1. W (Im-3m), randomly placed Ti atoms on W sites, 6.0 per 100 lattice sites: LDA on PBEsol geometries density of states at the Fermi level 0.39 states/(eV atom)
2. gaseous S(NHMe)(NEtMe)⁺, doublet, cation of: (ethylmethylamido)(methylamido)sulfur: ωB97X-D3(BJ) zero-point energy 4.562 eV
3. a Si dangling bond (backed by two C and one N) with added SH near the interface of nitrided SiO2 on 4H-SiC(11-20), 0.7 Å into the 4H-SiC from interface 1: r2SCAN (remark: one site in one model; the site was built around H, so may be tight; a lower structure may be missing; its depth differs with its charge; not checked against measurements) passivation reaction energy (negative if exothermic) exchanging atoms with orthorhombic S8 and H2 molecules (Fermi level at mid-gap of 4H-SiC) -1.95 eV, passivation reaction energy (negative if exothermic) from H2S, releasing 1/2 H2 (Fermi level at mid-gap of 4H-SiC) -1.67 eV
4. surface-hydroxylated bixbyite-structured In2O3(111) bearing 3.4 bridge-bonded OH per nm², Hf atom (in Cl3Hf; bonded to 3 Cl, and to 3 O of the surface) of reacted HfCl4 (split into Cl3Hf (on In and O) and Cl (on In)), coverage 0.56 per nm²: r2SCAN ΔSCF on r2SCAN+rVV10 geometries (remark: not checked against measurements; other products may be lower; less sure for a transition metal in a compound) core-level Hf 4f7/2 binding-energy shift (relative to Hf bonded to 4 Cl in gaseous HfCl4) -3.16 eV, initial-state part of the Hf 4f7/2 shift (relative to Hf bonded to 4 Cl in gaseous HfCl4) -1.89 eV, final-state (screening) part of the Hf 4f7/2 shift (relative to Hf bonded to 4 Cl in gaseous HfCl4) -1.27 eV
5. bare, unpassivated (10-10) GaN, surface N atom (bonded to 3 Ga, and to W of the adsorbate; 0.2 Å above the adsorbate-free surface's top heavy atom) beside the adsorbed product of the step WF6 → WF5* + F*, coverage 1.01 per nm²: r2SCAN on r2SCAN+rVV10 geometries (remark: the product may have lower forms) Bader charge of N (ground state) -1.50 e, Bader charge of N (with the core hole, counting its charge) -1.28 e
6. aluminium nitride, aluminum-site tungsten, charge -1, spin 2, about Cs symmetry, nucleus: Al with 4 N at 1.85 to 1.90 Å, 3.17 Å from the atom with the most spin, mean of 2 alike: HSE06 (remark: sensitive to the k-mesh; the sign means little, as η is near 1) quadrupole coupling eQVzz/h of ²⁷Al 3.29 MHz, field-gradient asymmetry η 0.98
7. gallium monophosphide (F-43m), Si on Ga's site at the P core of the perfect 60° dislocation, Burgers vector 1/2⟨110⟩, line along ⟨110⟩, glide plane (111), core structure: glide set, with a 5/7 ring and a single period, one defect per 15.4 Å of line: r2SCAN (remark: this method missed its lab check in Si; includes the potential of a charged line, which depends on the cell) binding energy to the dislocation (positive if they attract, charge +1) 0.60 eV
8. pentatitanium trisilicide (P63/mcm), one Br atom captured by the Si monovacancy, Br next to 9 Ti and 2 Si, including the vacancy's formation, Br taken from HBr with release of H2, removed Si referred to the pure element: r2SCAN (remark: not checked against measurements) solution energy (without zero-point energy) 2.39 eV, solution energy (with zero-point energy) 2.40 eV
9. moly disulfide, Mo primary knock-on atom (PKA), 2H polytype, bonded to 6 S, 150-atom cell at 0 K, at r2SCAN+rVV10's lattice, kicked along [1 -0.71 -0.29 -0.73], 24° from pointing at a bonded neighbour, on a line that passes 1.0 Å from the S atom 2.2 Å ahead, one trajectory after a recoil of 20.6 eV: r2SCAN (remark: not checked against measurements; run without spin, though a magnetic state lies lower) energy stored in the relaxed damage 8.67 eV
10. a-InGaZnO (In:Ga:Zn = 4:1:1), O atom (bonded to 3 In and 1 Ga; 2.87 Å from the defect) at an O vacancy with one H 4.1 Å away (charge -1; as H on metal; the missing O was bonded to 3 In and 1 Ga; the metals nearest to the vacant site are In at 1.6 Å, In at 1.7 Å, In at 2.5 Å, In at 3.3 Å and In at 3.4 Å): r2SCAN (remark: not checked against measurements; a learned potential made the glass; it may ionize in a larger cell; metals trap two of the electrons, and in HSE06 such forms are almost never as stable as charge +1; without the cell's charged background, about 0.2 eV higher per unit of positive charge; with the core hole its sign may differ) initial-state O 1s binding-energy shift (relative to its element's mean in the defect-free film) 0.70 eV, initial-state O 1s binding-energy shift (relative to the same atom without the defect) -0.06 eV
11. non-crystalline Ga-Zn oxide of metal composition Ga:Zn = 1:1, O atom (bonded to 2 Ga and 1 Zn; 3.42 Å from the defect) at an O vacancy (charge +2; the missing O was bonded to 2 Ga and 1 Zn; nearest metals Ga at 2.7 Å, Ga at 3.2 Å, Ga at 3.3 Å, Zn at 3.4 Å and Ga at 3.5 Å): r2SCAN (remark: such values missed their lab check; a learned potential made the glass; includes a lasting rearrangement of the glass) quadrupole coupling C_Q of ¹⁷O 4.04 MHz, field-gradient asymmetry η 0.62
12. rutile-structured SnO2(110) after surface fluorination to 9.3 F/nm², reaction Sn* + 4 F* + 4 Htfac(g) → Sn vacancy + Sn(tfac)4(g) + 4 HF(g) (tfac = trifluoroacetylacetonate) at a top Sn atom (originally bonded to 5 O and 1 F), 1.29 nm² cell: rev-vdW-DF2//r2SCAN+rVV10 (remark: r2SCAN+rVV10 missed its lab check on which materials etch; sensitive to the slab's thickness; the last uptake includes an O atom's return to its site) overall reaction energy per atom removed 4.93 eV
13. dimer-reconstructed diamond(100)-(2×1) capped with one H per dimer atom, etch step (*C)CH3 → *CH + CH2(g) (CH2 leaving; once the site has reacted with 2 H2), 1.01 nm² cell: r2SCAN+rVV10 (remark: this method missed its lab check on desorption; may include the relief of strain in an etched pit) reaction energy (to the separated products) 2.35 eV
14. aqueous-phase reaction of HF with Si(SiH3)(OH)2-SiH3 (Si cluster model) that breaks the Si-Si bond, 6 further explicit waters, etchant at 1 mol/L, associative path: LC-ωPBE-D3(BJ)/SMD//B3LYP-D4 (remark: this method missed its lab check; in ωB97M-V/SMD it lies below a neighboring minimum, so is no barrier from that side) Gibbs energy of the third transition state relative to the separated reactants (H transfer, 25 °C) 65.4 kJ/mol
15. m-hafnium(IV) oxide, complex formed by a nitrogen interstitial and hafnium-site zirconium, charge +2, spin 1/2, about C1 symmetry, nucleus: N with 2 O at 1.35 to 1.36 Å, 1 Zr at 2.40 Å and 3 Hf at 2.59 to 2.93 Å, part of the defect and with the most spin: PBEsol on HSE06 geometries isotropic ¹⁴N hyperfine coupling a 26.4 MHz, axial ¹⁴N hyperfine coupling b (A∥ = a + 2b) 37.6 MHz, quadrupole coupling eQVzz/h of ¹⁴N 5.04 MHz, net spin on the atom (in its Voronoi cell) 0.607 electrons
16. diamond cubic Si (Fd-3m), As on Si's site next to interstitial Cl, net spin 1 μB at charge +1 and 0 μB at charge 0, in a metastable form at charge 0: HISS (remark: one charge is never the lowest (negative U); one vibration describes it poorly; such values missed their lab check) Huang Rhys factor (charge +1, from the geometry of charge 0) 20, effective phonon energy (charge +1, along the +1/0 configuration coordinate) 17 meV, Huang Rhys factor (charge 0, from the geometry of charge +1) 15, effective phonon energy (charge 0, along the +1/0 configuration coordinate) 16 meV, emission width at 0 K (electron capture at charge +1) 0.03 eV, emission width at 0 K (hole capture at charge 0) 0.07 eV